Calculated properties

| compound | case | theory | remark | result |
|---|---|---|---|---|
| thermal ALD of MoSi2 on Mo/Si-terminated tetragonal MoSi2(110) from MoO2Cl2, then SiH3CH3 | doses: 10 Pa for 2 s then 100 Pa for 10 s, with 5 s purges | a mean-field microkinetic model on RPBE//rev-vdW-DF2 (worse than guessing on published processes) | this model missed its lab check; saturation is unsure, as dense layers rebuild the surface; no growth of MoSi2, with solid C favoured; that may be false, as this functional puts deposition too far uphill | net Mo growth per cycle (200 °C) 0.00 atoms/nm²; net Si growth per cycle (200 °C) 0.00 atoms/nm²; net Mo growth per cycle (300 °C) 0.091 atoms/nm²; net Si growth per cycle (300 °C) 0.18 atoms/nm² |
| thermal ALD of Mo on Mo(110) from Mo((CH3)3CN)2Cl2, then AlH3(N(CH3)3) | doses: 10 Pa for 2 s then 100 Pa for 10 s, with 5 s purges | a mean-field microkinetic model on optB88-vdW//rev-vdW-DF2 (worse than guessing on published processes) | this model missed its lab check; the model has no sink for the precursor's carbon, so any that stays limits growth; the cycles deposit an excess of the co-reactant's metal, with solid AlN favoured; the co-reactant alone keeps depositing its own metal; not yet steady | net Mo growth per cycle (200 °C) 0.00 atoms/nm²; net Mo growth per cycle (300 °C) 0.098 atoms/nm² |
| MoBr₄/SiH₃N(CH₃)₂ thermal ALD of Mo₅Si₃ (MoBr₄ dosed first) on Si-terminated Mo₅Si₃(110) | doses: 10 Pa for 2 s then 100 Pa for 10 s, with 5 s purges | a mean-field microkinetic model on optB88-vdW//rev-vdW-DF2 (worse than guessing on published processes) | this model missed its lab check; growth from the precursor alone may be false; some by-products' volatility is assumed; no growth of Mo5Si3, with solid SiC favoured; that may be false, as this functional puts deposition too far uphill | net Mo growth per cycle (200 °C) 0.00 atoms/nm²; net Si growth per cycle (200 °C) 0.00 atoms/nm² |